DFT results

formula & theory & remark & ΔH_rxn at 298 K [kJ/mol] & Δ_rG (298 K, 1 bar) [kJ/mol] & Δ_rG (500 K, 1 bar) [kJ/mol] & Δ_rG (700 K, 1 bar) [kJ/mol] \\
\hline
gas-phase reaction As(NHMe)3 → AsH(NHMe)2 + HN=CH2 & ωB97M-V//PBE0-D3(BJ) & not checked against measurements & 113.2 & 64 & 29 & -4 \\